Crystal, Case, Theory, Remark, Result
amorphous In-Ga-Zn oxide (In:Ga:Zn = 10:1:1), "defect-free, quenched sample 5", r2SCAN ΔSCF, such values missed their lab check; a learned potential made the glass, change in the mean binding-energy difference O 1s less In 3d (relative to crystalline In2O3) -0.14 eV; change in the mean binding-energy difference O 1s less Ga 2p (relative to crystalline β-Ga2O3) -0.54 eV; change in the mean binding-energy difference O 1s less Zn 2p (relative to crystalline ZnO) -0.48 eV
a-InGaO (In:Ga = 2:1), "defect-free, melt-quenched sample 5", HSE06 ΔSCF on r2SCAN geometries, such values missed their lab check; a learned potential made the glass, change in the mean binding-energy difference O 1s less In 3d (relative to crystalline In2O3) -0.02 eV; change in the mean binding-energy difference O 1s less Ga 2p (relative to crystalline β-Ga2O3) -0.44 eV
amorphous In-Zn oxide (In:Zn = 5:1), "defect-free, quenched sample 4", r2SCAN ΔSCF, such values missed their lab check; a learned potential made the glass, change in the mean binding-energy difference O 1s less In 3d (relative to crystalline In2O3) -0.19 eV; change in the mean binding-energy difference O 1s less Zn 2p (relative to crystalline ZnO) -0.54 eV